Calculated properties

With DD-r2SCAN, we obtain for B on Si's site next to N on Si's site in diamond cubic Si (Fd-3m) (net spin 0 μB at charge 0 and 1 μB at charge -1) (remark: such values missed their lab check) an E_em for electron capture at q = 0 (vertical, if radiative) of 0.20 eV, an E_abs for electron photoemission to the conduction band from q = -1 (vertical) of 0.35 eV, an E_em^vert (h⁺ capture, initial q = -1) of 0.80 eV and a vertical absorption energy for exciting a valence band electron to the defect at charge 0 of 0.95 eV.
Calculations on an arsenic-for-nitrogen substitution (As_N) in aluminum nitride (net spin 1 μB at charge +3 and 2 μB at charge +2) with DD-r2SCAN (remark: the spin is unsure; such values missed their lab check) yield an E_em for electron capture at q = +3 (vertical, if radiative) of 3.10 eV and a vertical absorption energy for exciting a valence band electron to the defect at charge +3 of 3.55 eV.
With DFT-HSE06, we obtain for a tungsten–hydrogen defect pair (W_Hf–H_i) in monoclinic hafnium oxide (P21/c) (net spin 2 μB at charge +1 and 1 μB at charge 0, in a metastable form at charge +1) (remark: a lower electronic state was found; the host also self-traps holes; such energies were too low in their lab check) an E_em^vert (h⁺ capture, initial q = 0) of 0.52 eV.
With DFT-r2SCAN, we obtain for nitrogen in an interstitial position (N_i) in HZO (Pc) (net spin 1 μB at charge -2 and 0 μB at charge -3) (remark: one charge is never the lowest (negative U); the same atoms are lower as another defect; the host also self-traps holes; such energies were too low in their lab check) an E_em^vert (h⁺ capture, initial q = -3) of 0.74 eV and a vertical absorption energy for exciting a valence band electron to the defect at charge -2 of 3.60 eV.
With DFT-HSE06, we obtain for a cadmium–cadmium defect pair (Cd_Ga–Cd_Ga) in gallium nitride (net spin 3 μB at charge +1 and 2 μB at charge 0) (remark: the spin is unsure; such energies were too low in their lab check) an E_em for electron capture at q = +1 (vertical, if radiative) of 2.80 eV and a vertical absorption energy for exciting a valence band electron to the defect at charge +1 of 0.41 eV.
Calculations on a chlorine–vacancy defect pair (Cl_C–V_Si) in 4H-silicon carbide (on the hexagonal site of C and the quasi-cubic site of Si, net spin 2 μB at charge +1 and 1 μB at charge 0) with HISS (remark: the spin is unsure; such values missed their lab check) yield an E_em for electron capture at q = +1 (vertical, if radiative) of 1.40 eV, an E_abs for electron photoemission to the conduction band from q = 0 (vertical) of 2.26 eV, an E_em^vert (h⁺ capture, initial q = 0) of 1.42 eV and a vertical absorption energy for exciting a valence band electron to the defect at charge +1 of 2.28 eV.
Calculations on a magnesium–titanium defect pair (Mg_Si–Ti_Si) in beta-silicon nitride (net spin 0 μB at charge 0 and 1 μB at charge -1, in a metastable form at charge -1) with HISS (remark: such values missed their lab check) yield an E_em for electron capture at q = 0 (vertical, if radiative) of 1.85 eV and a vertical absorption energy for exciting a valence band electron to the defect at charge 0 of 4.77 eV.